Crystal; Case; Functional; Remark; Result
SiH3⁻ + In(SiH3)2 fragmentation channel of gas-phase In(SiH3)3⁻; -; ωB97M-V//ωB97X-D3(BJ); not checked against measurements; D(0 K) 2.64 eV
amorphous ternary oxide containing gallium and zinc in a mole ratio of 5 to 1; "Ga atom (bonded to 4 O; to 5 O without the defect; 2.03 Å from the defect) at an O vacancy holding one H (charge +1; as H on metal; the missing O was bonded to 3 Ga; nearest metals Ga at 1.8 Å, Ga at 2.0 Å, Ga at 2.0 Å, Zn at 3.2 Å and Ga at 3.4 Å)"; r²SCAN; "such values missed their lab check; a learned potential made the glass; includes a lasting rearrangement of the glass"; "⁷¹Ga quadrupole coupling constant (C_Q) 18.9 MHz; quadrupole asymmetry parameter η 0.78"